Simulation summary

DFT (r2SCAN) predicts that tetragonal Sc2IrPt3Si4 [P-4m2] has a cell volume per atom of 16.0 Å^3/atom.
DFT (r2SCAN) gives rhombohedral La2P3 [R-3m] a shortest P–P bond length of 2.44 Å and a nearest-neighbour bond length d(La–P) of 3.02 Å.
DFT (r2SCAN) gives tetragonal Hf2MoB2 [P4/mbm] a Mo quadrupolar coupling magnitude of 4.66 MHz, a Mo NQR frequency ν_NQR (highest line) of 1.40 MHz, an EFG tensor eigenvalue Vzz for B of 0.41 ×10²¹ V/m², a B-site field-gradient asymmetry parameter of 0.33, a B quadrupolar coupling magnitude of 0.402 MHz and a B NQR frequency ν_NQR (highest line) of 0.205 MHz.
DFT (r2SCAN) predicts that MoRhPt2 [Pmm2] has a nearest-neighbour bond length d(Rh–Pt) of 2.68 Å and a nearest-neighbour bond length d(Mo–Pt) of 2.69 Å.